[DFT-r2SCAN] monoclinic WTi₃N₆ [P2/m, No. 10]: ΔHf = -1.3 eV/atom
[DFT-r2SCAN] tetragonal Sn₃Nb₂Zr₃ [I4/m, No. 87]: ΔHf = -0.4 eV/atom
[r2SCAN+U] tetragonal Ta₁₀NiCu₈F₆₀ [I4/m, No. 87]: ΔHf = -3.0 eV/atom
[DFT-r2SCAN] rhombohedral Si₂OI₆ [R3̄, No. 148]: ΔHf = -0.8 eV/atom